- Ag47RhS24 (Amm2): r2SCANh magnetic moment per atom 0.00 μB/atom
- BaO3 (P-421m): r2SCAN meta-GGA magnetic moment per atom 0.00 μB/atom
- RbGa6Ge (P-3m1): r2SCAN+rVV10 magnetic moment per atom 0.00 μB/atom
- Sr3Pb3Bi6Te16 (R-3m): r2SCAN+rVV10 magnetic moment per atom 0.00 μB/atom
- SiTeSe (C2/m): r2SCAN+rVV10 magnetic moment per atom 0.00 μB/atom
- AlB2-type CrB2 (P6/mmm): r2SCAN meta-GGA magnetic moment per atom 0.00 μB/atom
- Y4ZrN5 (I4/m): r2SCAN meta-GGA magnetic moment per atom 0.00 μB/atom
- Y2HfS5 (Pnma): r2SCAN meta-GGA magnetic moment per atom 0.00 μB/atom
- HfReO4(AsO4) (P21/m): r2SCAN+rVV10 magnetic moment per atom 0.00 μB/atom
- chalcostibite copper antimony disulphide: r2SCAN+D4 magnetic moment per atom 0.00 μB/atom
- KCuZrS3 (P21/m): HSE06 hybrid DFT magnetic moment per atom 0.00 μB/atom
- Hf2Au4ZnIn (P4/mmm): r2SCAN meta-GGA magnetic moment per atom 0.00 μB/atom
- H2Si2C2O (P-3m1): r2SCAN meta-GGA magnetic moment per atom 0.00 μB/atom
- NaAgBeGeO4 (Pc): HSE06 hybrid DFT magnetic moment per atom 0.00 μB/atom
- Cu3AuI4 (P-43m): r2SCAN+rVV10 magnetic moment per atom 0.00 μB/atom
- BiAlO3 (P21/c): r2SCAN+rVV10 magnetic moment per atom 0.00 μB/atom